{"compound": "reaction Ru(CH2CHCHCH2)(PhEt)* → Ru(CH2CHCCH2)(PhEt)* + H* on Ru(10-15) precovered with 5.9 O per nm²", "system": "1.69 nm² cell, PhEt: ethylbenzene", "method": "r2SCAN+rVV10//rev-vdW-DF2", "remark": "the same calculation in rev-vdW-DF2 missed its lab check on clean surfaces' barriers; the layer rearranges into a higher form than its reference, and a lower one may exist; the search may have missed a lower arrangement of the layer; it binds differently on the clean surface", "transition-state destabilization relative to the clean surface, both energies referenced to the gas (positive = less stable) [eV]": 1.71}